Computed values

Within r²SCAN+rVV10, orthorhombic CsNaPdTe2 (space group Imm2, no. 44) is found to have an enthalpy of formation of -0.8 eV/atom.

Within HSE06 hybrid DFT, Al8V7SiO28 (space group P1) is found to have an average volume per atom of 12 Å³ per atom.

Within r²SCAN+rVV10, orthorhombic TeSO5 (space group P2_12_12_1, no. 19) is found to have a bulk modulus B0 of 23 GPa.

Within r2SCAN meta-GGA, hexagonal CoTa3Se6 (space group P6_322, no. 182) is found to have a shear modulus of 55 GPa and an elastic modulus of 134 GPa.

Within r²SCAN+rVV10, tetragonal W23Sn3Bi3 (space group P4/nmm, no. 129) is found to have an equilibrium crystal shape (ECS) elongation of 1, a percentage of total facet area from the dominant form in the equilibrium morphology of 84 % and a ⟨γ⟩_Wulff of 0.76 J m⁻².

BaCu2O4 (space group Cmmm) was studied in r²SCAN+U, where its shear modulus equals 28 GPa and its elastic modulus equals 75 GPa.

orthorhombic B2SO6 (013) (space group Ibam, no. 72) was studied in r²SCAN+rVV10, where its γ_surf equals 0.3 J m⁻².

KNbTe2 (space group P63/mmc) was studied in r2SCAN meta-GGA, where its magnetic moment per atom equals 0.0 μB per atom.

Within r2SCAN meta-GGA, hexagonal Mg3Cd4S7 (space group P6_3, no. 173) is found to have an enthalpy of formation of -1.2 eV/atom.

Bi3AsSe3 (space group P21/m) was studied in r²SCAN+rVV10, where its density equals 7.49 g/cm³, its E_hull (compound itself excluded from the hull) equals 59 meV atom⁻¹ and its E_coh per atom equals 2.95 eV/atom.

Within r2SCAN meta-GGA, monoclinic Ag2Hg2SiTeS4 (space group P2_1, no. 4) is found to have a calculated bandgap of 1.0 eV.

NiMnAl2O6 (space group R3) was studied in r²SCAN+U, where its shear modulus equals 138 GPa and its elastic modulus equals 346 GPa.